Relaxed structures from a DFT study of O on Te's site beside O on Te's site in the same plane in free-standing monolayer 2H-MoTe2

They can include metastable forms and reference structures, such as a clean host or a free molecule. Learned potentials proposed many of the starting structures, and made any amorphous part.

A slab (Mo36O2Te70, charge -1, net moment 1 μB), relaxed in HSE06:
108
Lattice="21.0747 0 0 -10.5374 18.2512 0 0 0 20" pbc="T T F"
Te -0.089 2.006 7.944
Te -1.772 5.037 7.968
Te 17.55 2.03 8.291
Te 7.086 2.019 8.409
Te 14.054 2.024 8.407
Te 3.513 2.096 8.408
Te 1.756 5.064 8.357
Te 15.818 5.084 8.368
Te -3.513 8.063 8.398
Te 0.015 8.072 8.374
Te 3.525 8.136 8.41
Te 14.038 8.118 8.433
Te -5.273 11.146 8.446
Te -1.756 11.148 8.414
Te 10.531 14.189 8.432
Te 5.265 17.232 8.408
Te 8.781 17.225 8.363
Te -8.831 17.276 8.388
Te -5.266 17.257 8.415
Te 10.565 2.028 8.462
Te 5.261 5.086 8.473
Te 8.788 5.068 8.487
Te 12.306 5.077 8.462
Te 7.023 8.114 8.491
Te 10.53 8.112 8.487
Te 1.76 11.146 8.454
Te 5.276 11.156 8.482
Te 8.78 11.153 8.482
Te 12.29 11.157 8.474
Te -7.038 14.214 8.451
Te -3.515 14.195 8.451
Te 0.006 14.189 8.453
Te 3.52 14.19 8.462
Te 7.029 14.194 8.457
Te -1.746 17.235 8.461
Te 1.763 17.23 8.452
Mo -1.655 3.107 9.892
Mo -0.088 0.247 10.043
Mo 1.405 2.908 9.988
Mo -3.315 5.902 10.047
Mo -0.216 5.915 10.015
Mo 17.598 0.045 10.131
Mo 15.863 3.056 10.136
Mo 3.475 0.024 10.152
Mo 7.02 0.014 10.226
Mo 10.559 -0.001 10.243
Mo 14.081 0.013 10.213
Mo 5.373 3.014 10.213
Mo 12.344 3.04 10.233
Mo 14.105 6.098 10.21
Mo 3.458 6.159 10.209
Mo -1.744 9.082 10.158
Mo 1.759 9.08 10.203
Mo 15.809 9.084 10.204
Mo -3.507 12.144 10.222
Mo -0.014 12.147 10.226
Mo -7.021 12.177 10.24
Mo -5.277 15.239 10.221
Mo -1.752 15.198 10.236
Mo 1.765 15.205 10.242
Mo 5.284 15.234 10.232
Mo 8.804 15.241 10.21
Mo 12.245 15.252 10.202
Mo 8.807 3.019 10.253
Mo 7.028 6.088 10.265
Mo 10.559 6.08 10.264
Mo 5.242 9.123 10.262
Mo 8.781 9.136 10.276
Mo 12.306 9.121 10.255
Mo 3.51 12.166 10.252
Mo 7.033 12.183 10.264
Mo 10.536 12.188 10.255
O -0.174 2.096 10.945
O -1.724 4.926 10.918
Te 3.34 2.126 11.835
Te 17.784 2.159 11.847
Te 1.529 4.924 11.838
Te 15.973 5.053 11.925
Te -3.443 7.94 11.9
Te -0.044 7.911 11.891
Te -8.903 17.403 11.899
Te 8.834 17.38 11.924
Te 10.586 2.027 12.028
Te 14.152 2.052 11.982
Te 5.201 5.059 11.994
Te 8.787 5.055 12.04
Te 12.365 5.069 12.016
Te 10.551 8.109 12.05
Te 14.089 8.095 12.022
Te -5.252 11.116 12.003
Te -1.758 11.079 11.99
Te 1.731 11.105 12.005
Te 5.263 11.16 12.043
Te 12.306 11.166 12.033
Te -7.054 14.249 11.996
Te -3.528 14.189 12.004
Te 0 14.175 12.019
Te 3.529 14.208 12.026
Te 7.051 14.249 12.02
Te 10.537 14.247 12.021
Te -1.762 17.235 12.011
Te 1.793 17.246 12.015
Te -5.331 17.291 11.983
Te 5.341 17.303 11.978
Te 7.043 2.01 12.056
Te 3.464 8.101 12.05
Te 7.007 8.108 12.052
Te 8.787 11.173 12.054

A slab (Mo36O2Te70, charge -2), relaxed in HSE06:
108
Lattice="21.0747 0 0 -10.5374 18.2512 0 0 0 20" pbc="T T F"
Te -0.005 2.135 7.93
Te -1.761 5.135 7.958
Te 17.641 2.059 8.327
Te 1.75 5.144 8.309
Te 14.083 2.03 8.431
Te 3.469 2.061 8.36
Te 5.253 5.091 8.439
Te 15.84 5.095 8.383
Te -3.514 8.099 8.401
Te 0.009 8.145 8.35
Te 3.52 8.13 8.431
Te -1.756 11.181 8.419
Te 10.537 14.133 8.443
Te -7.025 14.167 8.44
Te 7.006 14.156 8.435
Te -5.307 17.241 8.42
Te 5.298 17.238 8.413
Te 7.004 2.036 8.464
Te 10.543 2.038 8.473
Te 8.779 5.073 8.493
Te 12.309 5.073 8.478
Te 7.024 8.112 8.498
Te 10.537 8.107 8.497
Te 14.045 8.112 8.454
Te -5.259 11.14 8.456
Te 5.257 11.145 8.48
Te 8.771 11.143 8.52
Te 12.307 11.14 8.507
Te 1.754 11.169 8.451
Te -3.53 14.208 8.48
Te -0.001 14.212 8.458
Te 3.523 14.202 8.487
Te -8.909 17.22 8.486
Te 1.764 17.248 8.464
Te 8.855 17.181 8.457
Te -1.767 17.251 8.464
Mo -1.539 3.251 9.877
Mo -0.076 0.501 10.015
Mo 1.524 3.061 9.994
Mo -0.186 6.008 9.999
Mo 17.602 0.05 10.141
Mo 15.906 3.074 10.145
Mo -3.293 5.961 10.056
Mo 3.466 0.048 10.157
Mo 14.095 0.006 10.22
Mo 12.336 3.036 10.242
Mo 5.195 3.067 10.2
Mo 3.459 6.097 10.191
Mo 14.112 6.09 10.223
Mo -1.742 9.116 10.16
Mo 1.743 9.101 10.199
Mo 15.821 9.09 10.222
Mo -3.502 12.144 10.237
Mo -0.012 12.168 10.232
Mo 8.773 15.068 10.231
Mo 12.282 15.093 10.24
Mo -5.319 15.23 10.237
Mo -1.753 15.223 10.246
Mo 1.75 15.221 10.25
Mo 5.311 15.231 10.24
Mo -3.555 18.247 10.231
Mo 10.537 0.012 10.25
Mo 8.771 3.039 10.257
Mo 6.994 6.073 10.262
Mo 10.551 6.079 10.275
Mo 5.24 9.117 10.264
Mo 8.783 9.104 10.289
Mo 12.309 9.098 10.275
Mo -6.977 12.162 10.263
Mo 3.5 12.153 10.258
Mo 6.978 12.173 10.276
Mo 10.548 12.156 10.283
O -1.688 5.039 10.942
O -0.064 2.336 10.977
Te 17.885 2.193 11.807
Te 8.905 17.331 11.822
Te -8.968 17.364 11.822
Te 3.283 2.098 11.886
Te 1.535 5.014 11.859
Te 16 5.064 11.928
Te -3.429 7.969 11.917
Te -0.049 7.967 11.904
Te 6.945 2.037 12
Te 10.558 2.037 12.03
Te 14.178 2.055 11.976
Te 5.174 5.06 12.006
Te 8.766 5.059 12.044
Te 12.364 5.061 12.023
Te 3.452 8.076 12.015
Te 14.099 8.082 12.036
Te -5.228 11.106 12.031
Te -1.75 11.102 12.001
Te 1.725 11.115 12.013
Te 12.326 11.144 12.047
Te -3.536 14.203 12.002
Te -0.005 14.194 12.029
Te 3.53 14.216 12.016
Te -5.372 17.288 11.995
Te -1.784 17.255 12.022
Te 1.791 17.264 12.018
Te 5.372 17.307 11.988
Te 6.997 8.095 12.054
Te 10.552 8.097 12.07
Te 5.237 11.141 12.059
Te 8.766 11.155 12.052
Te -7.026 14.199 12.058
Te 7.016 14.206 12.067
Te 10.533 14.191 12.065

A slab (Mo36O2Te70, charge -2, net moment 2 μB), relaxed in HSE06:
108
Lattice="21.0747 0 0 -10.5374 18.2512 0 0 0 20" pbc="T T F"
Te -0.063 2.138 7.934
Te -1.793 5.137 7.939
Te 17.571 2.055 8.291
Te 1.732 5.124 8.288
Te 0.007 8.132 8.337
Te 3.437 2.013 8.412
Te 14.051 2.034 8.416
Te 5.243 5.075 8.423
Te 15.81 5.111 8.359
Te -3.525 8.111 8.377
Te 3.523 8.112 8.43
Te 14.028 8.13 8.435
Te -5.255 11.145 8.446
Te -1.74 11.171 8.403
Te 1.769 11.155 8.444
Te -6.986 14.181 8.428
Te 7.004 14.174 8.438
Te -5.199 17.184 8.363
Te 5.275 17.237 8.411
Te 8.802 17.222 8.406
Te 6.997 2.013 8.469
Te 10.532 2.034 8.465
Te 8.762 5.07 8.488
Te 12.286 5.084 8.463
Te 7.021 8.112 8.486
Te 10.524 8.122 8.491
Te 5.27 11.147 8.48
Te 8.777 11.162 8.504
Te 12.301 11.168 8.496
Te -3.487 14.183 8.469
Te 0.022 14.194 8.452
Te 3.524 14.193 8.474
Te 10.543 14.201 8.477
Te -1.728 17.232 8.459
Te 1.767 17.237 8.454
Te -8.85 17.294 8.514
Mo -1.647 3.244 9.858
Mo -0.166 0.484 10.047
Mo 1.438 3.078 9.992
Mo -3.321 5.974 10.03
Mo -0.197 5.995 9.983
Mo 17.58 0.065 10.134
Mo 15.872 3.088 10.123
Mo -1.743 9.11 10.143
Mo 10.559 0.006 10.246
Mo 14.08 0.012 10.212
Mo 12.317 3.047 10.23
Mo 5.199 3.074 10.194
Mo 3.446 6.067 10.181
Mo 14.092 6.106 10.205
Mo 1.741 9.087 10.188
Mo 15.811 9.091 10.205
Mo -3.481 12.126 10.227
Mo 0.003 12.15 10.225
Mo -8.708 15.146 10.235
Mo -5.252 15.212 10.236
Mo -1.72 15.202 10.243
Mo 1.765 15.211 10.247
Mo 5.29 15.23 10.238
Mo 8.722 15.174 10.231
Mo -6.863 18.189 10.174
Mo -3.514 18.205 10.232
Mo 8.767 3.031 10.252
Mo 6.975 6.077 10.255
Mo 10.535 6.089 10.265
Mo 5.248 9.112 10.257
Mo 8.769 9.124 10.282
Mo 12.304 9.121 10.263
Mo -6.973 12.168 10.254
Mo 3.509 12.153 10.254
Mo 7 12.18 10.273
Mo 10.541 12.174 10.274
O -0.162 2.338 10.948
O -1.72 5.035 10.905
Te 3.264 2.061 11.837
Te 17.813 2.203 11.811
Te -8.913 17.406 11.812
Te 1.508 4.997 11.864
Te 15.976 5.08 11.907
Te -3.438 7.972 11.9
Te -0.057 7.953 11.887
Te 8.846 17.377 11.899
Te 6.94 2.019 11.987
Te 10.554 2.038 12.025
Te 14.155 2.069 11.963
Te 5.163 5.046 12.007
Te 8.752 5.059 12.033
Te 12.348 5.075 12.01
Te 3.452 8.057 11.998
Te 14.087 8.096 12.022
Te -5.224 11.103 12.017
Te -1.736 11.083 11.994
Te 1.737 11.097 12.005
Te 12.322 11.168 12.038
Te -3.492 14.171 12.005
Te 0.018 14.173 12.027
Te 3.53 14.207 12.023
Te 10.541 14.25 12.022
Te -1.741 17.236 12.024
Te 1.799 17.257 12.018
Te 5.348 17.313 11.98
Te 6.994 8.095 12.052
Te 10.543 8.112 12.056
Te 5.249 11.139 12.05
Te 8.776 11.171 12.056
Te -6.987 14.203 12.06
Te 7.013 14.223 12.064
Te -5.254 17.221 12.066

A slab (Mo36O2Te70, charge +1, net moment 1 μB), relaxed in rev-vdW-DF2:
108
Lattice="21.2289 0 0 -10.6145 18.3848 0 0 0 20" pbc="T T F"
Te -0.02 2.044 7.929
Te -1.778 5.088 7.929
Te 3.522 2.063 8.324
Te 17.721 2.061 8.275
Te 1.755 5.099 8.291
Te 15.939 5.124 8.337
Te 0.009 8.146 8.324
Te 8.869 17.37 8.337
Te 14.167 2.049 8.381
Te 7.068 2.055 8.415
Te 10.618 2.055 8.432
Te 5.294 5.122 8.402
Te 8.842 5.114 8.448
Te 12.391 5.114 8.43
Te -3.543 8.126 8.355
Te 3.544 8.152 8.402
Te 10.61 8.173 8.45
Te 14.142 8.172 8.401
Te -5.31 11.224 8.417
Te -1.768 11.231 8.376
Te 1.775 11.223 8.416
Te 5.312 11.229 8.448
Te 8.844 11.231 8.45
Te 12.377 11.232 8.438
Te -7.087 14.302 8.416
Te -3.543 14.297 8.414
Te 0.006 14.299 8.423
Te 3.55 14.297 8.432
Te 7.085 14.303 8.43
Te 10.61 14.29 8.4
Te -8.886 17.381 8.355
Te -5.31 17.367 8.377
Te -1.767 17.369 8.423
Te 1.777 17.368 8.424
Te 5.32 17.373 8.381
Te 7.074 8.17 8.452
Mo -1.599 3.161 9.888
Mo -0.041 0.266 10.039
Mo 1.536 2.974 9.994
Mo -3.328 5.959 10.039
Mo -0.195 5.971 9.994
Mo 3.502 0.029 10.143
Mo 17.75 0.056 10.132
Mo 15.999 3.087 10.133
Mo -1.762 9.147 10.143
Mo 7.05 0.004 10.215
Mo 10.621 0.01 10.235
Mo 14.19 0.021 10.207
Mo 5.253 3.082 10.191
Mo 8.833 3.065 10.243
Mo 12.423 3.064 10.226
Mo 3.472 6.09 10.19
Mo 14.206 6.135 10.205
Mo 1.757 9.137 10.191
Mo 15.931 9.145 10.198
Mo 12.398 9.184 10.249
Mo -3.525 12.236 10.214
Mo -0.01 12.233 10.215
Mo 3.532 12.246 10.243
Mo -7.078 12.256 10.234
Mo 10.614 12.273 10.249
Mo -5.319 15.342 10.214
Mo -1.777 15.316 10.227
Mo 1.781 15.322 10.235
Mo 5.327 15.356 10.226
Mo 8.878 15.364 10.205
Mo 12.347 15.352 10.197
Mo 7.049 6.12 10.251
Mo 10.625 6.131 10.256
Mo 5.285 9.173 10.251
Mo 8.843 9.191 10.267
Mo 7.083 12.265 10.256
O -0.079 2.152 10.927
O -1.714 4.983 10.927
Te 3.343 2.094 11.908
Te 17.961 2.198 11.858
Te 1.523 4.964 11.876
Te 16.099 5.097 11.944
Te -3.465 8.001 11.923
Te -0.053 7.976 11.908
Te -8.956 17.512 11.923
Te 8.926 17.522 11.944
Te 7.013 2.051 12.022
Te 10.635 2.054 12.041
Te 14.261 2.077 11.998
Te 5.224 5.089 12.029
Te 12.446 5.106 12.035
Te 3.481 8.108 12.029
Te 14.195 8.149 12.041
Te -5.286 11.194 12.019
Te -1.768 11.157 12.004
Te 1.744 11.177 12.022
Te -7.102 14.338 12.019
Te -3.555 14.29 12.025
Te -0.002 14.282 12.03
Te 3.558 14.312 12.041
Te 10.616 14.347 12.041
Te 7.107 14.355 12.035
Te -5.375 17.404 12.004
Te -1.785 17.371 12.03
Te 1.803 17.383 12.03
Te 5.392 17.441 11.999
Te 8.836 5.102 12.058
Te 7.054 8.159 12.069
Te 10.628 8.169 12.071
Te 5.298 11.23 12.059
Te 8.85 11.248 12.071
Te 12.393 11.241 12.056

A slab (Mo36O2Te70), relaxed in rev-vdW-DF2:
108
Lattice="21.2289 0 0 -10.6145 18.3848 0 0 0 20" pbc="T T F"
Te -0.022 2.044 7.93
Te -1.779 5.088 7.931
Te 3.521 2.063 8.319
Te 17.72 2.06 8.273
Te 1.754 5.099 8.292
Te 15.937 5.124 8.34
Te 0.009 8.147 8.321
Te 8.867 17.369 8.341
Te 14.166 2.049 8.387
Te 7.069 2.055 8.418
Te 10.619 2.053 8.435
Te 5.294 5.121 8.404
Te 8.841 5.114 8.45
Te 12.39 5.114 8.433
Te -3.545 8.128 8.361
Te 3.544 8.153 8.405
Te 14.139 8.172 8.403
Te -5.313 11.224 8.411
Te -1.769 11.233 8.379
Te 1.775 11.222 8.419
Te 5.311 11.227 8.449
Te 12.376 11.231 8.442
Te -7.089 14.3 8.412
Te -3.542 14.297 8.419
Te 0.007 14.298 8.422
Te 3.55 14.297 8.437
Te 7.085 14.301 8.432
Te 10.608 14.287 8.401
Te -8.887 17.38 8.358
Te -5.309 17.365 8.376
Te -1.766 17.37 8.422
Te 1.778 17.368 8.427
Te 5.32 17.372 8.387
Te 7.074 8.169 8.453
Te 10.607 8.17 8.451
Te 8.84 11.229 8.452
Mo -1.604 3.159 9.887
Mo -0.043 0.267 10.038
Mo 1.539 2.973 9.991
Mo -3.329 5.958 10.04
Mo -0.195 5.976 9.993
Mo 3.505 0.033 10.139
Mo 17.751 0.062 10.133
Mo 16.005 3.086 10.133
Mo -1.757 9.146 10.142
Mo 7.05 0.003 10.213
Mo 10.62 0.007 10.235
Mo 14.191 0.021 10.21
Mo 5.248 3.08 10.188
Mo 8.835 3.066 10.243
Mo 12.421 3.067 10.228
Mo 3.47 6.088 10.189
Mo 14.205 6.136 10.206
Mo 1.752 9.133 10.189
Mo 12.392 9.182 10.248
Mo 15.925 9.151 10.197
Mo -3.533 12.231 10.211
Mo -0.01 12.234 10.215
Mo 3.535 12.245 10.244
Mo -7.073 12.258 10.231
Mo 10.61 12.27 10.247
Mo -5.326 15.339 10.21
Mo -1.769 15.32 10.226
Mo 1.777 15.322 10.236
Mo 12.348 15.346 10.195
Mo 5.33 15.353 10.229
Mo 8.878 15.361 10.205
Mo 7.047 6.121 10.25
Mo 10.624 6.128 10.256
Mo 5.287 9.171 10.251
Mo 8.842 9.19 10.268
Mo 7.08 12.265 10.257
O -0.078 2.148 10.925
O -1.717 4.99 10.927
Te 3.341 2.092 11.907
Te 17.965 2.202 11.861
Te 1.521 4.963 11.873
Te 16.096 5.098 11.943
Te -3.467 8.006 11.916
Te -0.055 7.975 11.91
Te -8.953 17.509 11.914
Te 8.925 17.519 11.941
Te 7.011 2.051 12.016
Te 10.634 2.052 12.039
Te 14.262 2.079 11.996
Te 5.223 5.087 12.025
Te 12.445 5.107 12.035
Te 3.479 8.107 12.024
Te 14.191 8.151 12.039
Te -5.289 11.195 12.02
Te -1.77 11.159 12
Te 1.744 11.175 12.017
Te 12.393 11.241 12.049
Te -7.103 14.337 12.017
Te -3.554 14.291 12.015
Te -0.003 14.281 12.03
Te 3.556 14.311 12.039
Te 10.617 14.344 12.038
Te 7.108 14.352 12.035
Te -5.375 17.402 11.999
Te -1.787 17.371 12.029
Te 1.802 17.383 12.029
Te 5.394 17.44 11.997
Te 8.833 5.101 12.057
Te 7.054 8.158 12.068
Te 10.625 8.167 12.07
Te 5.297 11.227 12.058
Te 8.847 11.247 12.069

A slab (Mo36O2Te70, charge -1, net moment 1 μB), relaxed in rev-vdW-DF2:
108
Lattice="21.2289 0 0 -10.6145 18.3848 0 0 0 20" pbc="T T F"
Te -0.018 2.053 7.931
Te -1.776 5.097 7.927
Te 3.525 2.074 8.332
Te 17.722 2.067 8.278
Te 1.764 5.111 8.296
Te 0.016 8.155 8.327
Te 7.073 2.059 8.426
Te 10.62 2.057 8.447
Te 14.167 2.057 8.398
Te 5.3 5.126 8.413
Te 12.386 5.117 8.437
Te 15.933 5.131 8.352
Te -3.547 8.132 8.367
Te 3.547 8.165 8.409
Te 14.138 8.18 8.411
Te -5.31 11.233 8.416
Te -1.767 11.239 8.385
Te 1.776 11.236 8.421
Te -7.085 14.308 8.418
Te -3.541 14.306 8.428
Te 0.007 14.308 8.429
Te 3.549 14.308 8.446
Te 7.082 14.307 8.437
Te 10.61 14.293 8.412
Te -8.891 17.385 8.375
Te -5.311 17.375 8.39
Te -1.766 17.377 8.432
Te 1.779 17.377 8.438
Te 5.323 17.38 8.398
Te 8.868 17.371 8.357
Te 8.843 5.118 8.461
Te 7.076 8.177 8.465
Te 10.609 8.176 8.462
Te 5.311 11.237 8.459
Te 8.842 11.238 8.463
Te 12.381 11.241 8.451
Mo -1.6 3.171 9.883
Mo -0.043 0.29 10.046
Mo 1.537 2.984 9.994
Mo -3.318 5.96 10.041
Mo -0.193 5.98 9.991
Mo 3.5 0.044 10.147
Mo 17.748 0.075 10.141
Mo 16.009 3.088 10.139
Mo -1.756 9.149 10.141
Mo 7.054 0.01 10.223
Mo 10.618 0.012 10.244
Mo 14.193 0.03 10.218
Mo 5.261 3.086 10.197
Mo 12.42 3.075 10.236
Mo 3.481 6.105 10.193
Mo 14.19 6.143 10.21
Mo 1.761 9.152 10.192
Mo 15.926 9.165 10.201
Mo -3.532 12.238 10.216
Mo -0.008 12.243 10.218
Mo -7.066 12.268 10.238
Mo 3.531 12.257 10.249
Mo -5.327 15.345 10.218
Mo -1.768 15.328 10.233
Mo 1.775 15.329 10.243
Mo 12.356 15.343 10.205
Mo 5.33 15.357 10.236
Mo 8.871 15.352 10.213
Mo 8.837 3.068 10.252
Mo 7.049 6.125 10.258
Mo 10.628 6.131 10.264
Mo 5.284 9.18 10.256
Mo 8.846 9.199 10.275
Mo 12.394 9.192 10.254
Mo 7.079 12.276 10.264
Mo 10.614 12.276 10.255
O -0.074 2.162 10.928
O -1.712 4.997 10.925
Te 3.341 2.107 11.908
Te 17.973 2.214 11.862
Te 1.529 4.978 11.871
Te 16.094 5.109 11.936
Te -3.467 8.009 11.913
Te -0.049 7.982 11.903
Te -8.958 17.514 11.916
Te 8.926 17.52 11.938
Te 7.016 2.055 12.026
Te 10.636 2.057 12.046
Te 14.265 2.088 12
Te 5.225 5.095 12.029
Te 12.444 5.113 12.043
Te 3.48 8.119 12.028
Te 14.193 8.158 12.04
Te -5.285 11.203 12.024
Te -1.768 11.16 11.998
Te 1.744 11.187 12.022
Te -7.098 14.341 12.027
Te -3.553 14.296 12.018
Te -0.003 14.287 12.034
Te 3.555 14.32 12.043
Te 10.617 14.348 12.044
Te 7.104 14.357 12.045
Te -5.378 17.411 12.002
Te -1.786 17.376 12.036
Te 1.805 17.39 12.034
Te 5.396 17.448 12.001
Te 8.835 5.107 12.061
Te 7.055 8.166 12.069
Te 10.628 8.174 12.073
Te 5.295 11.236 12.06
Te 12.399 11.249 12.053
Te 8.848 11.255 12.072

A slab (Mo36O2Te70, charge -2, net moment 2 μB), relaxed in rev-vdW-DF2:
108
Lattice="21.2289 0 0 -10.6145 18.3848 0 0 0 20" pbc="T T F"
Te -0.008 2.05 7.925
Te -1.767 5.097 7.925
Te 3.532 2.07 8.333
Te 17.73 2.065 8.277
Te 1.77 5.108 8.294
Te 0.021 8.153 8.334
Te 7.08 2.054 8.426
Te 14.176 2.056 8.398
Te 5.302 5.122 8.42
Te 12.389 5.115 8.439
Te 15.939 5.134 8.356
Te -3.545 8.133 8.374
Te 3.549 8.159 8.42
Te 14.142 8.178 8.417
Te -5.304 11.234 8.418
Te -1.761 11.237 8.392
Te 1.781 11.232 8.426
Te -7.077 14.303 8.419
Te -3.532 14.303 8.433
Te 0.014 14.304 8.433
Te 7.086 14.299 8.439
Te 10.615 14.285 8.417
Te -8.882 17.377 8.374
Te -5.301 17.37 8.391
Te -1.758 17.373 8.432
Te 1.786 17.373 8.438
Te 5.33 17.377 8.398
Te 8.878 17.363 8.357
Te 10.627 2.055 8.451
Te 8.845 5.114 8.466
Te 7.079 8.173 8.474
Te 10.612 8.172 8.468
Te 5.314 11.231 8.466
Te 8.845 11.232 8.468
Te 12.386 11.236 8.461
Te 3.555 14.304 8.451
Mo -1.588 3.169 9.88
Mo -0.033 0.287 10.039
Mo 1.544 2.986 9.99
Mo -3.307 5.957 10.039
Mo -0.181 5.972 9.99
Mo 3.511 0.037 10.144
Mo 17.758 0.069 10.136
Mo 16.017 3.087 10.136
Mo -1.751 9.15 10.145
Mo 7.064 0.008 10.222
Mo 10.625 0.005 10.243
Mo 14.198 0.026 10.215
Mo 5.27 3.078 10.198
Mo 12.429 3.074 10.235
Mo 3.479 6.094 10.198
Mo 14.188 6.137 10.213
Mo 1.763 9.153 10.198
Mo 15.926 9.172 10.204
Mo -3.528 12.236 10.218
Mo 0.001 12.242 10.222
Mo -7.055 12.269 10.241
Mo -5.321 15.34 10.218
Mo -1.759 15.327 10.234
Mo 1.779 15.328 10.243
Mo 8.872 15.345 10.213
Mo 12.366 15.335 10.204
Mo 5.339 15.356 10.236
Mo 8.839 3.063 10.253
Mo 7.052 6.118 10.262
Mo 10.631 6.126 10.267
Mo 5.286 9.176 10.262
Mo 8.852 9.196 10.28
Mo 12.396 9.185 10.258
Mo 3.534 12.252 10.253
Mo 7.083 12.272 10.267
Mo 10.614 12.27 10.259
O -0.069 2.16 10.918
O -1.703 4.989 10.918
Te 3.346 2.101 11.902
Te 17.982 2.21 11.856
Te 1.532 4.97 11.875
Te 16.101 5.108 11.93
Te -3.465 8.007 11.907
Te -0.045 7.976 11.902
Te -8.951 17.509 11.907
Te 8.937 17.516 11.929
Te 7.022 2.049 12.026
Te 10.643 2.053 12.041
Te 14.275 2.085 11.995
Te 5.228 5.087 12.029
Te 12.446 5.107 12.044
Te 3.481 8.113 12.029
Te 14.197 8.155 12.04
Te -5.279 11.204 12.029
Te -1.762 11.159 11.998
Te 1.748 11.185 12.026
Te -7.09 14.34 12.028
Te -3.545 14.296 12.016
Te 0.004 14.286 12.035
Te 3.562 14.32 12.041
Te 10.623 14.345 12.041
Te 7.109 14.353 12.045
Te -5.37 17.408 11.998
Te -1.779 17.374 12.035
Te 1.812 17.389 12.032
Te 5.405 17.448 11.996
Te 8.839 5.101 12.062
Te 7.059 8.161 12.07
Te 10.632 8.168 12.075
Te 5.299 11.233 12.062
Te 12.404 11.247 12.05
Te 8.852 11.252 12.075
